Computed values

According to DFT-HSE06, CrV2S4 (space group C2/m) has a largest eigenvalue of the hole effective mass tensor of 1.2 mₑ, a m*_DOS,h of 0.88 mₑ and a Nv at 300 K of 2.1e+19 cm⁻³.
According to DFT-HSE06, MoO5P (space group P4/n, no. 85) has a largest eigenvalue of the hole effective mass tensor of 9.6 mₑ, a m*_DOS,h of 7.6 mₑ and a Nv at 300 K of 5.2e+20 cm⁻³.